monoclinic In3SbS2Se4 (space group Cm), +1% uniaxial strain along [100] by PBE+D3(BJ) => mean electron effective mass 0.13 electron masses
CsAu (space group Pm-3m), -2.25% uniaxial strain along [111], other dimensions held by r2SCAN => mean electron effective mass 0.21 electron masses
rhombohedral KBe2BO3F2 (space group R32), at 20 GPa by LDA => mean electron effective mass 3.01 electron masses
monoclinic La4Y2O9 (space group C2/m), -0.75% biaxial strain in the (001) plane by PBEsol => mean electron effective mass 1.20 electron masses